Randomly placed Ir atoms on Al sites in Al (Fm-3m) (2.9 per 100 lattice sites) was studied in LDA on PBEsol geometries, where its density of states at the Fermi level equals 0.39 states/(eV atom). Tantalum atoms randomly occupying aluminum lattice sites in copper dialuminide (#140) (defect-to-lattice-site ratio 11.9:100, corresponding to 18% of the aluminum positions) was studied in r2SCAN on PBEsol geometries, where its density of states at the Fermi level equals 0.37 states/(eV atom). Within RPBE on rescaled r2SCAN geometries, a free-standing 0.62 nm thick (010) film of TiSi2 (Fddd) (with a the shortest axis and c the longest, 9 atomic layers, both faces Si-terminated and cut 0.72 Å above the next Ti layer, with 4.9 O atoms/nm² adsorbed in an ordered layer on the top face) is found to have a density of states at the Fermi level (per atom of the conductor) of 0.403 states/(eV atom). Within PBEsol + non-self-consistent spin-orbit coupling on rescaled r2SCAN geometries, a substrate-free layer, 0.77 nm thick, parallel to the (010) plane of rhodium silicide (#62) (5-atomic-layer-thick film) (remark: functionals differ widely on its moments) is found to have a density of states at the Fermi level of 0.667 states/(eV atom). Within RPBE on rescaled r2SCAN geometries, a substrate-free layer, 1.48 nm thick, parallel to the (11-20) plane of Pd2Al3 (#164) (7-atomic-layer-thick film) is found to have a density of states at the Fermi level of 0.372 states/(eV atom). Within LDA on PBEsol geometries, Ti30Al45N25 as a non-crystalline solid (melt-and-quench method) (remark: its elements have begun to separate, so it may depend on the cell's size; a learned potential made the glass) is found to have a density of states at the Fermi level of 0.49 states/(eV atom). Within PBEsol on rescaled r2SCAN geometries, a freestanding 0.42-nm-diameter nanowire oriented along the [0001] direction of Ni2Al3 (#164) (modeled as a periodic Al3Ni2 cell of 5 atoms) (remark: run without spin, though it may be magnetic) is found to have a density of states at the Fermi level of 0.822 states/(eV atom). Within r²SCAN, a substrate-free layer, 1.9 nm thick, parallel to the (10-11) plane of rhenium (#194) (18 atomic layers thick, outermost Re layer on each side 0.35 Å from the subsurface layer before relaxation) is found to have a density of states at the Fermi level of 0.817 states/(eV atom). A substrate-free layer, 0.71 nm thick, parallel to the (110) plane of zirconium trialuminide (#139) (D0₂₃ structure, symmetric 5-layer slab ending in Al layers on each face) was studied in PBEsol on rescaled r2SCAN geometries, where its density of states at the Fermi level equals 0.571 states/(eV atom). Fluorine atoms randomly occupying tungsten lattice sites in tungsten (#229) (3.0 defects per 100 lattice sites) was studied in GGA-PBEsol (remark: many defects may have changed form on relaxing), where its density of states at the Fermi level equals 0.46 states/(eV atom). Within RPBE on rescaled r2SCAN geometries, a freestanding 1.18-nm-diameter nanowire oriented along the [2-1-10] direction of Pt2Al3 (#164) (modeled as a periodic Al17Pt12 cell of 29 atoms) (remark: partly reconstructed from the ideal cut) is found to have a density of states at the Fermi level of 0.397 states/(eV atom). Anti-site disordering in YAl (#63) (S_LRO = 0.75, versus 1 for the ordered crystal and 0 for random site occupancy) was studied in LDA on PBEsol geometries (remark: even the perfect host changes shape in PBEsol, so it may not keep this structure; the lattice partly rebuilt itself on relaxing; a cell changed shape, which a film might not allow), where its density of states at the Fermi level equals 0.93 states/(eV atom) and its energy above the perfect crystal equals 0.089 eV/atom. A freestanding 1.17-nm-diameter nanowire oriented along the [2-1-10] direction of vanadium disilicide (#180) (modeled as a periodic V13Si26 cell of 39 atoms) was studied in PBEsol on rescaled r2SCAN geometries (remark: partly reconstructed from the ideal cut), where its density of states at the Fermi level equals 0.559 states/(eV atom). Randomly placed Ar atoms on Co sites in CoSi2 (Fm-3m) (5.8 per 100 lattice sites, or 17% of the Co sites) was studied in GGA-PBEsol (remark: the lattice partly rebuilt itself on relaxing; a cell changed shape, which a film might not allow), where its density of states at the Fermi level equals 0.28 states/(eV atom). Within RPBE on rescaled r2SCAN geometries, a freestanding 0.83-nm-diameter nanowire oriented along the [100] direction of OsAl (#221) (modeled as a periodic Al6Os6 cell of 12 atoms) (remark: functionals differ widely on its moments; its moments gain little, and may vanish with more k-points) is found to have a density of states at the Fermi level of 0.967 states/(eV atom). Within r2SCAN on PBEsol geometries, iodine atoms randomly occupying rhodium lattice sites in rhodium (#225) (5.8 defects per 100 lattice sites) is found to have a density of states at the Fermi level of 1.2 states/(eV atom).